Computed values

L10 CrPt (space group P4/mmm) by r2SCAN+SOC → magnetic moment 0.00 μB/atom
beta-Mg2P2O7 by PBEsol → lowest optical phonon at the zone centre (negative if imaginary) 60.48 cm⁻¹
monoclinic ordered Ga0.5Al0.5As0.75Sb0.25 (space group C2), -1% biaxial strain in the (001) plane by GFN1-xTB (tight binding) (remark: without LO-TO splitting) → highest zone-center phonon 348 cm-1
AlIr2Sn2 (space group P-3m1) by r2SCAN+SOC → density of states within about 0.2 eV of the Fermi level 0.230 states/eV per atom
Ca2SSe (space group R3m) by HSE06 → volume 25.0 Å³/atom
trigonal ordered Cd0.25Hg0.25Zn0.5Te (space group P3m1) by HSE06 → formation energy -0.51 eV/atom
rhombohedral Ag3K3P2 (space group R-3m) by MACE-MPA-0 (machine-learned potential) (remark: without LO-TO splitting) → highest zone-center phonon 297 cm-1
tetragonal BaS2 (space group I4/mmm) by PBEsol → electron effective mass 0.50 m_e